{"compound": "Cd₂MgS₂Se", "space_group": "No. 8", "method": "SevenNet-0 (machine-learned potential)", "cell volume per atom [A^3/atom]": 26.3}
{"compound": "Co₇Ge₂Si₂", "space_group": "No. 156", "method": "PBEsol+DMFT", "maximum PM-phase persistent d-shell moment [Bohr magnetons]": 0.505, "maximum equal-time d-shell moment [Bohr magnetons]": 1.489}
{"compound": "La3Pt2NiIn3", "space_group": "P31m", "method": "optB86b-vdW", "remark": "doubtful: the average over energy may be far from the value at the Fermi level itself, and can even change the other way", "mean density of states in a window of roughly ±0.4 eV centred on EF [states/eV per atom]": 0.681}
{"compound": "(112̄0)-oriented F₆RuTl surface", "space_group": "No. 166", "system": "7.7-Å-thick slab", "method": "LDA", "net magnetic moment μ [μB per atom]": 0.38}
{"compound": "B₄Y", "space_group": "No. 127", "system": "In_Y, 1 in every 8 substituted", "method": "PBEsol", "mean density of states in a window of roughly ±0.4 eV centred on EF [states/eV per atom]": 0.137}
{"compound": "HgK₂SnTe₄", "space_group": "No. 121", "method": "MACE-MPA-0 (machine-learned potential)", "elastic stiffness c44 [GPa]": 5.72, "Poisson's ratio (Voigt–Reuss–Hill average)": 0.298, "isotropic aggregate VP [km/s]": 2.171, "vt (polycrystal) [km/s]": 1.166, "Debye temperature from elastic wave velocities [K]": 116.1}
{"compound": "In₂MgSr₃", "space_group": "No. 123", "method": "PET-OMat-S (machine-learned potential)", "remark": "doubtful: it relaxed to a cell whose proportions differ from the given one's by over 8%; without LO-TO splitting", "highest phonon wavenumber at q = 0 (without LO–TO splitting) [cm⁻¹]": 156}
{"compound": "ordered In₀.₇₅Al₀.₂₅P₀.₇₅Sb₀.₂₅", "space_group": "No. 6", "system": "Bi_Sb, 1 in every 4 substituted", "method": "PBEsol", "calculated occupied-unoccupied gap [eV]": 0.000}